{"compound": "Al5GaP6", "space_group": "P31m", "system": "-0.8% biaxial strain in the (0001) plane", "method": "PBEsol", "ΔE vs. the undeformed cell [meV per atom]": 1.582, "average in-plane normal stress (+ tensile, − compressive) [GPa]": -1.547}
{"compound": "CuAlAsCl", "space_group": "R3m", "system": "under biaxial strain of +2.4% in the (0001) plane", "method": "PET-OMat-S (machine-learned potential)", "ΔE vs. the undeformed cell [meV per atom]": 8.593, "average in-plane normal stress (+ tensile, − compressive) [GPa]": 2.447}
{"compound": "titanium dioxide-B", "system": "under biaxial strain of -3% in the (001) plane", "method": "SevenNet-0 (machine-learned potential)", "ΔE vs. the undeformed cell [meV per atom]": 21.31, "average in-plane normal stress (+ tensile, − compressive) [GPa]": -9.255}
{"compound": "Pb4Sn3Te7", "space_group": "C2/m", "system": "uniaxial [100] strain of +1%", "method": "MACE-MPA-0 (machine-learned potential)", "ΔE vs. the undeformed cell [meV per atom]": 0.746, "uniaxial stress (+ tensile, − compressive) [GPa]": 0.693}
{"compound": "KNbO3", "space_group": "Pm-3m", "system": "+2.25% biaxial strain in the (001) plane", "method": "PBE", "ΔE vs. the undeformed cell [meV per atom]": 16.47, "average in-plane normal stress (+ tensile, − compressive) [GPa]": 8.484}
{"compound": "HfSi2N4", "space_group": "R3m", "system": "-1% biaxial strain in the (11-20) plane", "method": "PBEsol", "ΔE vs. the undeformed cell [meV per atom]": 1.889, "average in-plane normal stress (+ tensile, − compressive) [GPa]": -2.898}
{"compound": "NaCl-type barium selenide", "system": "uniaxial [111] strain of +2.4%", "method": "PET-OMat-S (machine-learned potential)", "ΔE vs. the undeformed cell [meV per atom]": 2.711, "uniaxial stress (+ tensile, − compressive) [GPa]": 1.004}
{"compound": "GaAl3O6", "space_group": "R-3", "system": "-3% uniaxial strain along [0001]", "method": "CHGNet 0.3.0 (machine-learned potential)", "ΔE vs. the undeformed cell [meV per atom]": 7.366, "uniaxial stress (+ tensile, − compressive) [GPa]": -7.952}